LDA predicts that the (11-20) surface of AuInSb (space group P3m1) (12.2 Å film) has an average DOS within approximately ±0.2 eV of the Fermi level of 0.467 states/eV per atom.
HSE06 gives a (11-20) slab of Au3ZnSn3 (space group R-3, #148) (7.9 Å film) (remark: doubtful) an average DOS within approximately ±0.2 eV of the Fermi level of 0.309 states/eV per atom.
r2SCAN predicts that a (010)-oriented film of ScPdAu4 (about 9 Å thick (on the ordered crystal's own axes), with Ag for the outermost Au) has an average DOS within approximately ±0.2 eV of the Fermi level of 0.487 states/eV per atom.
rVV10 predicts that Ti2AgAl3 (space group P3m1, #156) has an average DOS within approximately ±0.2 eV of the Fermi level of 0.726 states/eV per atom.
r2SCAN gives a (0 1 0) slab of Ca6PdAu5 (space group Cmmm, #65) (22.6 Å film) an average DOS within approximately ±0.2 eV of the Fermi level of 0.647 states/eV per atom.
HISS predicts that a (0 0 1) slab of Ir2Ni (space group Pnma, #62) (11.8 Å film) has an average DOS within approximately ±0.2 eV of the Fermi level of 0.870 states/eV per atom.
r2SCAN gives HfPdNiAl (space group P-6m2) an average DOS within approximately ±0.2 eV of the Fermi level of 0.558 states/eV per atom.
HSE06 predicts that a (1 0 0) slab of Y2PdGe (space group P2_1/m, #11) (10.8 Å film) has an average DOS within approximately ±0.2 eV of the Fermi level of 0.159 states/eV per atom.
HSE06 predicts that a (110)-oriented film of Mg3La4Sc (about 11 Å thick) has an average DOS within approximately ±0.2 eV of the Fermi level of 0.846 states/eV per atom.
SOGGA gives Nb5Mo (space group P4/mmm) an average DOS within approximately ±0.2 eV of the Fermi level of 1.186 states/eV per atom.
PBEsol gives the (110) surface of La3ZnIn2 (space group P4/mmm) (10.6 Å film) an average DOS within approximately ±0.2 eV of the Fermi level of 0.838 states/eV per atom.
HSEsol predicts that the (001) surface of ZrVSe4 (space group P21) (13.1 Å film) has an average DOS within approximately ±0.2 eV of the Fermi level of 0.084 states/eV per atom, a spin polarisation in the vicinity of the Fermi level of 21.11 % and a largest local spin magnetic moment μ_spin of 1.570 μB.
BEEF-vdW gives Pd5Zn2Al (space group I4/mmm, #139) an average DOS within approximately ±0.2 eV of the Fermi level of 0.285 states/eV per atom.
rVV10 predicts that L12 Fe3Ni (space group Pm-3m, #221) has an average DOS within approximately ±0.2 eV of the Fermi level of 1.450 states/eV per atom, a ⟨v_F⟩ of 2.446 10⁵ m/s, a spin polarisation in the vicinity of the Fermi level of 19.71 % and a largest local spin magnetic moment μ_spin of 1.793 μB.
LDA predicts that InSb2Se (space group R3m, #160) has an average DOS within approximately ±0.2 eV of the Fermi level of 0.410 states/eV per atom and a ⟨v_F⟩ of 6.015 10⁵ m/s.
r2SCAN predicts that a (1 0 0) slab of Ca2Ir2Al3 (space group C2/m, #12) (9.4 Å film) has an average DOS within approximately ±0.2 eV of the Fermi level of 0.558 states/eV per atom.
r2SCAN predicts that a (0 0 1) slab of FeCo2 (space group C2/m, #12) (11.9 Å film) has an average DOS within approximately ±0.2 eV of the Fermi level of 0.709 states/eV per atom, a spin polarisation in the vicinity of the Fermi level of -60.89 % and a largest local spin magnetic moment μ_spin of 2.870 μB.
PBEsol predicts that the (110) surface of Ir5InGa4 (space group P4/mmm) (8.5 Å film) has an average DOS within approximately ±0.2 eV of the Fermi level of 0.490 states/eV per atom.
r2SCAN+rVV10 predicts that a (0 0 1) slab of Pd2Te (space group I4/mmm, #139) (4.1 Å film) (remark: doubtful) has an average DOS within approximately ±0.2 eV of the Fermi level of 0.423 states/eV per atom.
BEEF-vdW gives a (1 0 0) slab of Ti4Co (space group I4/m, #87) (7.0 Å film) an average DOS within approximately ±0.2 eV of the Fermi level of 1.272 states/eV per atom.
r2SCAN gives Cs2WBr6 (space group Fm-3m, #225) an average DOS within approximately ±0.2 eV of the Fermi level of 1.383 states/eV per atom.
HISS gives a (100)-oriented film of Au8Ag3 (about 13 Å thick ({510} on the underlying cubic axes), with Hg for the outermost Au) an average DOS within approximately ±0.2 eV of the Fermi level of 0.201 states/eV per atom.
LDA predicts that the (101) surface of TiV5Mn4 (space group P4/mmm) (11.2 Å film) has an average DOS within approximately ±0.2 eV of the Fermi level of 0.854 states/eV per atom.
HSE06 predicts that BaLaPd2Sb2 (space group P-3m1, #164) has an average DOS within approximately ±0.2 eV of the Fermi level of 0.242 states/eV per atom.